Calculated properties

PET-OMat-S (machine-learned potential) gives Cd4ZnS2Te3 in R3m (remark: without LO-TO splitting) a highest optical phonon frequency at Γ of 270 cm⁻¹. MACE-MPA-0 (machine-learned potential) predicts that InGa5N6 in R3 (remark: without LO-TO splitting) has a highest optical phonon frequency at Γ of 662 cm⁻¹. MACE-MPA-0 (machine-learned potential) predicts that CdZnSnO4 in Imma (remark: without LO-TO splitting) has a highest optical phonon frequency at Γ of 562 cm⁻¹. PET-OMat-S (machine-learned potential) predicts that marcasite-type RuSb2 in Pnnm (+1.5% biaxial strain in the (100) plane, other dimensions held) (remark: without LO-TO splitting) has a highest optical phonon frequency at Γ of 219 cm⁻¹. DFT (PBE) gives Sn2ZnNi in P-3m1 (-1% biaxial strain in the (0001) plane) (remark: without LO-TO splitting) a highest optical phonon frequency at Γ of 210 cm⁻¹. SevenNet-l3i5 (machine-learned potential) gives AlScY2O6 in R-3 (remark: without LO-TO splitting) a highest optical phonon frequency at Γ of 688 cm⁻¹. PET-OMat-S (machine-learned potential) gives VTa2N3 in P-6 (remark: without LO-TO splitting) a highest optical phonon frequency at Γ of 657 cm⁻¹. DFT (PBEsol) predicts that ordered Mg0.5Zn0.5S0.5Se0.5 in P3m1 (remark: without LO-TO splitting) has a highest optical phonon frequency at Γ of 350 cm⁻¹. DFT (PBE) gives hcp Hf in P63/mmc (remark: without LO-TO splitting) a highest optical phonon frequency at Γ of 96 cm⁻¹. PET-OMAD-S (machine-learned potential) predicts that Cu2O in R-3m (+2.4% uniaxial strain along [1-100]) (remark: without LO-TO splitting) has a highest optical phonon frequency at Γ of 715 cm⁻¹. Experiment gives unstrained Cu2O (Pn-3m) a highest zone-centre phonon of 79 meV (Γ4- (Γ15-) mode). DFT (PBEsol) gives PbGeC2 in P-4m2 (-2% uniaxial strain along [110]) (remark: without LO-TO splitting) a highest optical phonon frequency at Γ of 641 cm⁻¹. r2SCAN+rVV10 predicts that MoSeTe in R3m (remark: without LO-TO splitting) has a highest optical phonon frequency at Γ of 321 cm⁻¹. MACE-MPA-0 (machine-learned potential) gives ordered NaMg0.5Cd0.5 in P63/mmc (+3% uniaxial strain along [1-100]) (remark: without LO-TO splitting) a highest optical phonon frequency at Γ of 185 cm⁻¹. SevenNet-l3i5 (machine-learned potential) predicts that ordered AlSb0.5As0.5 in P-4m2 (remark: without LO-TO splitting) has a highest optical phonon frequency at Γ of 330 cm⁻¹. PET-OMAD-S (machine-learned potential) gives CuKH3 in I4/mcm (remark: without LO-TO splitting) a highest optical phonon frequency at Γ of 1561 cm⁻¹. PBE+D3(BJ) predicts that NbScP2I2 in Pm (remark: without LO-TO splitting) has a highest optical phonon frequency at Γ of 406 cm⁻¹.